DFT results

According to GFN1-xTB (tight binding), tetragonal InAl2P3 (space group #119) (-1% biaxial strain in the (001) plane) has a strain-induced change in total energy of 1.292 meV atom⁻¹ and an average in-plane stress (σxx + σyy)/2 (tensile > 0) of -0.931 GPa.
At the PBEsol level, CaMg2Se3 (space group Immm) (on the lattice of CaMg2S3) shows an average nearest-neighbour interatomic distance of 2.614 Å and an avg. NN distance at the Se site (6 neighbors) of 2.674 Å.
At the HSE06 level, B8 aluminum phosphide (at 4 GPa) (remark: without LO-TO splitting) shows a top zone-centre optical mode of 478 cm-1.
According to SevenNet-0 (machine-learned potential), Sr2CaAg (space group P4mm) has a lowest zone-centre optic mode frequency (negative when imaginary) of 44.19 cm-1.
According to AM05, triclinic CaHfSe3 (space group #2) (remark: doubtful) has a me* of 0.30 m_e.
At the HSE06 level, PdAuZn (space group I4mm) (+2.25% biaxial strain in the (001) plane) shows a volume of 15.6 Å^3/atom.
According to HSE06, rhombohedral Sc3Al2N5 (space group #166) (+3% biaxial strain in the (0001) plane) has a calculated minimum vertical band gap of 2.954 eV, a strain-induced change in total energy of 30.82 meV atom⁻¹ and an average in-plane stress (σxx + σyy)/2 (tensile > 0) of 15.54 GPa.
At the r2SCAN level, MgCN2 (space group R-3m) (+0.5% uniaxial strain along [0001]) shows a strain-induced change in total energy of 0.287 meV atom⁻¹ and a tension-positive uniaxial stress of 1.880 GPa.
According to N12, rhombohedral In3Al2Sb2As3 (space group #160) has a lowest zone-centre optic mode frequency (negative when imaginary) of 29.47 cm-1.
At the BEEF-vdW level, tetragonal LiCuH (space group #123) shows a bulk modulus B0 of 58 GPa.
According to HSE06+D3(BJ), Ti2S4Br3Cl (space group P1) has a lowest zone-centre optic mode frequency (negative when imaginary) of 81.66 cm-1.
At the HSE06 level, hexagonal Zr6NiInGa (space group #174) shows a polycrystalline longitudinal sound velocity of 5.240 km/s, a transverse acoustic velocity vT in polycrystalline form of 2.917 km/s and a θD^el of 352.0 K.
At the WC level, trigonal Pt2CdGa2 (space group #164) shows a lowest zone-centre optic mode frequency (negative when imaginary) of 78.03 cm-1.
At the LDA level, trigonal Sn2MoS2Se4 (space group #164) shows a net magnetization of 0.03 Bohr magnetons per atom.
According to r2SCAN, trigonal Ga3PSb2 (space group #156) (+1.5% shear strain between [0001] and [11-20]) has a DOS within ~0.2 eV of EF of 0.030 states/eV per atom, a strain-induced change in total energy of 0.631 meV atom⁻¹ and a τ of 0.520 GPa.
According to r2SCAN+SOC, trigonal CsRbLiAlH6 (space group #156) has a volume of 15.5 Å^3/atom.
At the HSE06 level, LuAsO4 (space group I41/a) shows a cell length a of 4.941 Å, a unit-cell edge length c of 11.07 Å, a density ρ of 7.716 g/cm³, an average nearest-neighbour interatomic distance of 1.793 Å and an average nearest-neighbor distance around Lu (CN = 8) of 2.332 Å.
According to HSE06, rhombohedral InGa3As4 (space group #160) has a calculated band gap of 0.74 eV. As measured, In0.25Ga0.75As (alloy, F-43m) has a band gap of 1.18 eV (film, strained on GaAs, optical measurement).
According to HISS, trigonal K2AgRhH6 (space group #164) (remark: doubtful) has a hole eff. mass (directional harmonic avg.) of 1.018 m_e.
According to PBEsol, tetragonal RuRh2Zn (space group #123) has an electrical resistivity at 300 K of 10.2 μΩ cm.
According to r2SCAN, monoclinic In2ZrF6 (space group #12) has a calculated minimum vertical band gap of 3.327 eV.
At the HSE06 level, hexagonal TiSiC2 (space group #186) (-4.5% biaxial strain in the (10-10) plane) shows a calculated minimum vertical band gap of 1.655 eV.
At the PBEsol level, monoclinic KRbTl2O2 (space group #8) shows a total (electronic + ionic) dielectric constant of 10.3.
At the HSE12s level, Fe2P-type Pd2Ge shows a DOS within ~0.2 eV of EF of 0.190 states/eV per atom.
At the PET-OMat-S (machine-learned potential) level, tetragonal Ti4NiAg (space group #123) shows a bulk modulus B0 of 120 GPa.
At the PBEsol level, hexagonal BaAs (space group #187) shows a calculated minimum vertical band gap of 0.678 eV.
At the PBEsol level, monoclinic Cd2BeZnS2Se2 (space group #6) shows a polycrystalline longitudinal sound velocity of 4.463 km/s, a transverse acoustic velocity vT in polycrystalline form of 2.259 km/s and a θD^el of 269.5 K.
According to r2SCAN, triclinic BeInAlSe3S (space group #1) has a hole eff. mass (directional harmonic avg.) of 0.540 m_e, a max. Γ phonon freq. (computed cell) of 505.6 cm-1 and a BeInAlSe4–BeInAlS4 mixing energy (I-4 endmembers as reference) of 3.754 meV atom⁻¹.
According to PBEsol on HSE06 bands + SOC, cubic Cd3ZnSe4 (space group #215) has an electron mobility (directional average, 300 K) of 764.0 cm² V⁻¹ s⁻¹ and a hole mobility μh at 300 K (averaged over directions) of 42.67 cm² V⁻¹ s⁻¹.
According to HSEsol, tetragonal CaMgAu2Al (space group #119) has a DOS within ~0.2 eV of EF of 0.453 states/eV per atom.
At the PBEsol level, corundum V2O3 (space group R-3c) (-1% biaxial strain in the (11-20) plane) shows a DOS within ~0.2 eV of EF of 0.323 states/eV per atom, a spin polarization near EF of 31.10 %, a max. atomic spin moment ms of 0.854 μ_B, a strain-induced change in total energy of 2.515 meV atom⁻¹ and an average in-plane stress (σxx + σyy)/2 (tensile > 0) of -4.219 GPa. When unstrained V2O3 (R-3c) is measured, the ordered moment is 1.2 μB (for V).
According to r2SCAN+D4, tetragonal Rb3CdH5 (space group #140) (+2.4% biaxial strain in the (001) plane, other dimensions held) has a calculated band gap of 3.61 eV.